Simulation summary

At the r²SCAN ΔSCF on r²SCAN+rVV10 geometries level, an O atom (in OH; bonded to H, and to 2 La of the surface; accepting an H bond from O) of reacted H2O2 (split into 2 × OH (on La)) on La2O3(0001) (hexagonal phase, clean surface) (adsorption density 0.83 nm⁻²) (remark: not checked against measurements; other products may be lower; a little less sure, as it converged slowly) shows a core-level O 1s binding-energy shift (relative to O bonded to H and O in gaseous H2O2) of -5.73 eV and a final-state (screening) part of the O 1s shift (relative to O bonded to H and O in gaseous H2O2) of -2.58 eV.

According to r²SCAN ΔSCF on HSE06 geometries, an O atom (bonded to 1 Si at 1.64 Å and 1 As at 1.83 Å with an angle of 110°; bonded to the added As; 0.9 Å into the amorphous Si3N4 from the interface) at a Si dangling bond (backed by two N and one O) with As in place of the Si (charge -1; spin moment 1 μB; 0.1 Å into the amorphous Si3N4 from the interface) in a stack of SiO2/Si3N4 stack (remark: atoms' shifts narrowly missed their lab check; one small model of the interface; the mean of any spin-split line; includes this model's interface dipole) has a core-level O 1s binding-energy shift (relative to the mean line inside the amorphous SiO2 without the defect) of -2.15 eV.

According to r²SCAN ΔSCF on HSE06 geometries, an O atom (bonded to 1 Si at 1.63 Å and 2 Zr at 2.20 to 2.26 Å; 4.5 Å from the defect's centre; 0.9 Å into the amorphous ZrO2 from the interface) at an O vacancy (charge 0; 3.1 Å into the amorphous SiO2 from the interface) in a stack of amorphous ZrO2 on amorphous SiO2 (remark: atoms' shifts narrowly missed their lab check; one small model of the interface) has a core-level O 1s binding-energy shift (relative to the same atom without the defect) of -0.03 eV.

According to r²SCAN ΔSCF on r²SCAN+rVV10 geometries, an O atom (in C9H17N2O3Zr; bonded to C and O, and to Zr of the surface) of the adsorbed product of the step O-Zr(C5H5)(NMe2)2* + O3 → O-Zr(C5H5)(NMe2)(NMeCH2-OOOH)* (earlier: ZrCp(NMe2)3 binds at O-H and loses NMe2 as HNMe2) on hydroxylated monoclinic ZrO2(-111), with 4.5 bridging OH per nm² (coverage 0.75 per nm²) (remark: not checked against measurements; the product may have lower forms; less sure, as electrons probably drifted into a level that the hole pulls down) has a core-level O 1s binding-energy shift (relative to O bonded to O in gaseous O3) of -3.77 eV and a final-state (screening) part of the O 1s shift (relative to O bonded to O in gaseous O3) of -2.87 eV.

According to LAK ΔSCF on r²SCAN geometries, an O atom (neighbours Zn at 1.97 Å (which has 4 O), Zn at 2.07 Å (5 O), In at 2.08 Å (5 O), In at 2.29 Å (5 O); 2.93 Å from the defect) at an O vacancy (charge 0; the missing O was bonded to 1 In and 3 Zn; nearest metals Zn at 1.7 Å, Zn at 1.8 Å, In at 2.2 Å, Zn at 2.7 Å and In at 3.0 Å) in amorphous In-Zn oxide (In:Zn = 1:2) (remark: not checked against measurements; a learned potential made the glass; it may ionize in a larger cell; includes a lasting rearrangement of the glass) has a core-level O 1s binding-energy shift (relative to its element's mean in the defect-free film) of -0.14 eV.

At the r²SCAN ΔSCF on HSE06 geometries level, an O atom (bonded to 1 Si at 1.60 Å and 1 P at 1.61 Å with an angle of 146°; bonded to the added P; 2.9 Å into the amorphous SiO2 from the interface) at a Si dangling bond (backed by three O) with P in place of the Si (charge 0; 4.3 Å into the amorphous SiO2 from the interface) in a stack of SiO2 film on the Si(110) substrate (remark: atoms' shifts narrowly missed their lab check; one small model of the interface) shows a core-level O 1s binding-energy shift (relative to the same atom without the defect) of 0.00 eV.

At the HSE06 ΔSCF on r²SCAN geometries level, an O atom (neighbours Zn at 1.96 Å (which has 4 O), In at 2.28 Å (5 O), In at 2.30 Å (6 O), In at 2.31 Å (3 O); 3.04 Å from the defect) at an O vacancy with one H 3.0 Å away (charge -1; as H on metal; the missing O was bonded to 2 In and 1 Zn; the metals nearest to the vacant site are In at 1.4 Å, In at 2.4 Å, Zn at 2.6 Å, Ga at 3.1 Å and In at 3.7 Å) in reduced-density amorphous InGaZnO4 (ρ = 4.75 g cm⁻³) (remark: not checked against measurements; a learned potential made the glass; metals trap two of the electrons, and in HSE06 such forms are almost never as stable as charge +1; without the cell's charged background, about 0.2 eV higher per unit of positive charge) shows a core-level O 1s binding-energy shift (relative to its element's mean in the defect-free film) of -0.92 eV.

According to r²SCAN ΔSCF on HSE06 geometries, an O atom (bonded to 1 Si at 1.67 Å and 2 Al at 1.76 to 1.79 Å; 3.1 Å from the defect's centre; 2.3 Å into the amorphous Al2SiO5 from the interface at the Ga face (0001) of GaN) at a Ga dangling bond (backed by three N) with added Cl (charge 0; 0.1 Å into the GaN from the interface at the Ga face (0001) of GaN) in a stack of Al2SiO5-on-GaN heterostructure with (0001) substrate orientation (remark: atoms' shifts narrowly missed their lab check; one small model of the interface; includes a wider rearrangement of the stack) has a core-level O 1s binding-energy shift (relative to the same atom without the defect) of 0.64 eV.

At the HSE06 ΔSCF on r²SCAN geometries level, the complex formed by a Sc-site vacancy and an interstitial H atom in C-type Sc2O3 (charge 0, on the Sc site with 6 O at 2.08 to 2.16 Å, atom: O with 3 Sc at 2.01 to 2.04 Å, 2.4 Å from the defect) (remark: such values missed their lab check) shows a core-level O 1s binding-energy shift (relative to the perfect crystal) of -0.80 eV.

According to HSE06 ΔSCF on r²SCAN geometries, an O atom (of a hydroxyl; neighbours Zn at 1.99 Å (which has 4 O), Zn at 2.02 Å (5 O), Zn at 2.08 Å (4 O); H at 0.985 Å; 0.99 Å from the defect) at interstitial H (charge -1; as a hydroxyl; nearest metals In at 2.2 Å, Zn at 2.3 Å, Zn at 2.3 Å, Zn at 2.5 Å and Zn at 2.8 Å) in amorphous InZnO_x (In/Zn = 1/1) (remark: a learned potential made the glass; it may ionize in a larger cell; metals trap two of the electrons, and in HSE06 such forms are almost never as stable as charge +1; without the cell's charged background, about 0.2 eV higher per unit of positive charge) has a core-level O 1s binding-energy shift (relative to its element's mean in the defect-free film) of 1.53 eV.

According to LAK ΔSCF on r²SCAN geometries, a hydroxyl's O at interstitial H (charge -1; with two electrons trapped on metals) in amorphous InGaO_x (In/Ga = 2/1) (remark: a learned potential made the glass; without the cell's charged background, about 0.2 eV higher per unit of positive charge; most sites may ionize in a larger cell; some sites aren't minima in HSE06; some sites include a lasting rearrangement of the glass; most sites are probably less stable than at charge +1) has a core-level O 1s binding-energy shift (relative to its element's mean in the defect-free film, mean over 33 sites) of 1.22 eV, a core-level O 1s binding-energy shift (relative to its element's mean in the defect-free film, lowest of 33 sites) of 0.30 eV, a core-level O 1s binding-energy shift (relative to its element's mean in the defect-free film, highest of 33 sites) of 2.20 eV, a core-level O 1s binding-energy shift (relative to its element's mean in the defect-free film, mean over the 5 sites where it's bonded to 2 In) of 0.91 eV, a core-level O 1s binding-energy shift (relative to its element's mean in the defect-free film, mean over the 10 sites where it's bonded to 2 In and 1 Ga) of 1.49 eV and a core-level O 1s binding-energy shift (relative to its element's mean in the defect-free film, mean over the 14 sites where it's bonded to 3 In) of 1.09 eV.

At the LAK ΔSCF on r²SCAN geometries level, an O atom (neighbours Ga at 1.86 Å (which has 5 O), Zn at 2.01 Å (4 O), In at 2.08 Å (5 O)) in a-InGaZnO (In:Ga:Zn = 2:1:2) (melt-quench model no. 5, without defects) (remark: not checked against measurements; a learned potential made the glass) shows a core-level O 1s binding-energy shift (relative to its element's mean in the defect-free film) of -0.15 eV.

At the PBEsol ΔSCF on r²SCAN geometries level, the complex formed by a Zr-for-Hf substitution and an interstitial Cu atom in baddeleyite-type HfO2 (charge +3, atom: O with 1 Cu at 1.83 Å, 2 Hf at 2.18 to 2.20 Å and 1 Zr at 2.32 Å, 1.8 Å from the defect) (remark: such values missed their lab check; less sure, as charge may have moved towards the hole) shows a core-level O 1s binding-energy shift (relative to the same site in the perfect crystal) of 1.33 eV and a core-level O 1s binding-energy shift (relative to the mean over O's sites in the perfect crystal) of 1.09 eV.

According to r²SCAN ΔSCF, an O atom (neighbours Ga at 1.86 Å (which has 4 O), Ga at 1.90 Å (3 O), Ga at 1.92 Å (4 O); 2.38 Å from the defect) at an O vacancy holding one H (charge +1; as H on metal; the missing O was bonded to 2 Ga and 2 Zn; nearest metals Ga at 1.7 Å, Ga at 2.2 Å, Zn at 2.5 Å, Zn at 2.5 Å and Zn at 2.9 Å) in amorphous GaZnO_x (Ga/Zn = 2/1) (remark: not checked against measurements; a learned potential made the glass; without the cell's charged background, about 0.2 eV higher per unit of positive charge) has a core-level O 1s binding-energy shift (relative to its element's mean in the defect-free film) of 0.36 eV.

At the PBEsol ΔSCF on r²SCAN geometries level, the complex formed by an O-for-N substitution and a Sc-for-Al substitution in wurtzite AlN (charge +1, atom: O with 3 Al at 1.91 to 1.93 Å and 1 Sc at 2.10 Å, part of the defect) (remark: such values missed their lab check) shows a core-level O 1s binding-energy shift (relative to O on N's site at charge +1) of -0.24 eV.

At the PBEsol ΔSCF on HSE06 geometries level, an O atom (bonded to 1 Ga at 2.05 Å, 2 Zn at 2.05 to 2.13 Å and 1 In at 2.09 Å; 2.9 Å from the defect's centre; 6.2 Å into the amorphous InGaZnO4 from the interface) at an O vacancy with added F (charge +1; 3.5 Å into the amorphous InGaZnO4 from the interface) in a stack of a-SiO2/a-InGaZnO4 stack (model 2) (remark: atoms' shifts narrowly missed their lab check; one small model of the interface) shows a core-level O 1s binding-energy shift (relative to the mean line inside the amorphous InGaZnO4 without the defect) of 0.09 eV, an initial-state part of the O 1s shift (relative to the mean line inside the amorphous InGaZnO4 without the defect) of 0.31 eV and a final-state (screening) part of the O 1s shift (relative to the mean line inside the amorphous InGaZnO4 without the defect) of -0.22 eV.

At the HSE06 ΔSCF level, an O atom (bonded to 1 Al at 1.81 Å and 2 Hf at 2.16 to 2.33 Å; bonded to the added Al; 1.9 Å into the monoclinic HfO2 from the interface) at an O vacancy with 2 Al in place of 2 Hf beside it (charge 0; 1.3 Å into the monoclinic HfO2 from the interface) in a stack of HfO2 (monoclinic, (001) orientation) on SiO2 (amorphous) (remark: atoms' shifts narrowly missed their lab check; one small model of the interface) shows a core-level O 1s binding-energy shift (relative to the mean line inside the monoclinic HfO2 without the defect) of -0.45 eV.

At the r²SCAN ΔSCF level, an O atom (neighbours Ga at 1.81 Å (which has 4 O), Zn at 1.99 Å (4 O), In at 2.26 Å (5 O); 2.53 Å from the defect) at an O vacancy holding two H (charge 0; as two H on metals; the missing O was bonded to 1 In, 1 Ga and 1 Zn; nearest metals Zn at 2.1 Å, Ga at 2.2 Å, In at 2.6 Å, Ga at 2.8 Å and Zn at 3.1 Å) in a-InGaZnO (In:Ga:Zn = 1:4:1) (remark: not checked against measurements; a learned potential made the glass) shows a core-level O 1s binding-energy shift (relative to its element's mean in the defect-free film) of -0.73 eV.

At the r²SCAN ΔSCF on r²SCAN+rVV10 geometries level, an O atom (bonded to 2 H, and to W of the surface) of intact adsorbed H2O on adsorbate-free W (110) facet (adsorption density 0.88 nm⁻²) (remark: not checked against measurements) shows a core-level O 1s binding-energy shift (relative to O bonded to 2 H in gaseous H2O, after adding the adsorbate-free surface's work function) of -1.25 eV, an initial-state part of the O 1s shift (relative to O bonded to 2 H in gaseous H2O, after adding the adsorbate-free surface's work function) of 2.67 eV and a final-state (screening) part of the O 1s shift (relative to O bonded to 2 H in gaseous H2O, after adding the adsorbate-free surface's work function) of -3.92 eV.

At the PBEsol ΔSCF on r²SCAN+rVV10 geometries level, an O atom (in C11H10Co2O5; bonded to C; one of 5 alike) of the adsorbed product of the step CCTBA → CO* + C11H10Co2O5* (CCTBA dissociates at its Co-C bond) on clean (0001)-oriented α-Al2O3 surface (adsorption density 0.73 nm⁻²) (remark: not checked against measurements; the product may have lower forms; less sure, as electrons probably drifted into a level that the hole pulls down) shows a core-level O 1s binding-energy shift (relative to O bonded to C in gaseous CCTBA) of -1.22 eV.

At the PBEsol ΔSCF on r²SCAN+rVV10 geometries level, an O atom (in CH2O2; bonded to C, and to Si of the surface) of reacted HCOOH (inserted into a surface Si-Si bond) on Si(100)-(2×1), with one F on each dimer atom (coverage 0.85 per nm²) (remark: not checked against measurements; other products may be lower) shows a core-level O 1s binding-energy shift (relative to O bonded to C in gaseous HCOOH) of -0.75 eV.

According to HSE06 ΔSCF on r²SCAN geometries, an O atom (neighbours Zn at 2.05 Å (which has 4 O), In at 2.15 Å (5 O), In at 2.16 Å (6 O), In at 2.41 Å (6 O); 2.56 Å from the defect) at an O vacancy (charge +2; the missing O was bonded to 3 In and 2 Zn; nearest metals In at 2.3 Å, Zn at 2.5 Å, In at 2.5 Å, Zn at 2.5 Å and In at 2.6 Å) in a-InGaZnO (In:Ga:Zn = 4:1:1) (remark: not checked against measurements; a learned potential made the glass; includes a lasting rearrangement of the glass; without the cell's charged background, about 0.2 eV higher per unit of positive charge) has a core-level O 1s binding-energy shift (relative to its element's mean in the defect-free film) of 0.08 eV.

According to r²SCAN ΔSCF, an O atom (neighbours Ga at 1.81 Å (which has 4 O), Zn at 1.88 Å (4 O), In at 2.15 Å (5 O); 3.6 Å from the defect) at an O vacancy (charge 0; the missing O was bonded to 2 In and 1 Ga; nearest metals In at 1.7 Å, Ga at 1.8 Å, In at 2.6 Å, Zn at 3.7 Å and Ga at 3.8 Å) in a-InGaZnO (In:Ga:Zn = 10:1:1) (remark: not checked against measurements; a learned potential made the glass) has a core-level O 1s binding-energy shift (relative to its element's mean in the defect-free film) of 0.33 eV.

At the PBEsol ΔSCF on HSE06 geometries level, an O atom (bonded to 3 Al at 1.74 to 1.84 Å; 3.3 Å from the defect's centre; 1.4 Å into the amorphous Al2O3 from the interface at the N face (000-1) of Al0.25Ga0.75N) at an N dangling bond (backed by two Ga and one Al) with O in place of the N (charge 0; 1.2 Å into the Al0.25Ga0.75N from the interface at the N face (000-1) of Al0.25Ga0.75N) in a stack of Al2O3 on Al0.25Ga0.75N(0001) (remark: atoms' shifts narrowly missed their lab check; one small model of the interface; the glass has partly ordered) shows a core-level O 1s binding-energy shift (relative to the mean line inside the amorphous Al2O3 without the defect) of 0.14 eV, an initial-state part of the O 1s shift (relative to the mean line inside the amorphous Al2O3 without the defect) of 0.10 eV and a final-state (screening) part of the O 1s shift (relative to the mean line inside the amorphous Al2O3 without the defect) of 0.04 eV.